Simulation summary

r²SCAN molecular dynamics gives the recoil ejection of Ga from the surface of adsorbate-free In<sub>0.5</sub>Ga<sub>0.5</sub>As(110) (single trajectory, 7.027 eV given to the Ga 0.84 Å lower than the top atom of the slab (3 Ga-As bonds to the surface), directed 25° off the outward normal along a random unobstructed azimuth, 1.46 nm² lateral cell, 0 K) a magnetization integrated over the atomic spheres of the Ga at 13.35 fs of 0.00 μB, a magnetization integrated over the atomic spheres of the Ga at 26.7 fs of 0.00 μB, a magnetization integrated over the atomic spheres of the Ga at 44.28 fs of 0.04 μB, a magnetization integrated over the atomic spheres of the Ga at 60.37 fs of 0.01 μB, a magnetization integrated over the atomic spheres of the Ga at 77.48 fs of 0.01 μB and a magnetization integrated over the atomic spheres of the Ga at 99.28 fs of 0.00 μB.